{"compound": "(100) silicon substrate, originally bare with buckled dimers in a p(2×2) pattern, that has taken up 13.5 × 10¹⁴ Cl atoms cm⁻²", "system": "recoil ejection of Cl from the surface, one trajectory with 5.748 eV imparted along the outward normal to the topmost atom, Cl, held to the surface by 1 Cl-Si bond, 1.18 nm² surface cell at 0 K", "method": "r2SCAN molecular dynamics", "strongest attractive force pulling the chlorine atom back towards the surface [eV/Å]": 2.93, "upward shift of the chlorine atom where the force is largest [Å]": 0.61, "θ_exit (from the surface normal, as the Cl comes clear) [deg]": 27, "in-plane E_k of the Cl recoil as it escapes the surface [eV]": 0.10, "lattice kinetic energy as the departing Cl atom clears the slab [eV]": 0.84, "Δr_max of the slab atoms as the ejected Cl comes clear [Å]": 0.79}